formula  symmetry  method  result
Ca2Pd6P3 (10-10) surface  P-62m  the study of adsorption in HSE06+D4 (starting from r²SCAN's structures)  adsorption energy of OH by HSE06+D4 -1.24 eV; adsorption energy of O by HSE06+D4 -1.08 eV; adsorption energy of O less that of OH by HSE06+D4 0.17 eV
Nd3FeO6 (110) surface  Cmc21  the study of adsorption in HSE06+D4 (starting from r²SCAN's structures)  adsorption energy of OH by HSE06+D4 0.35 eV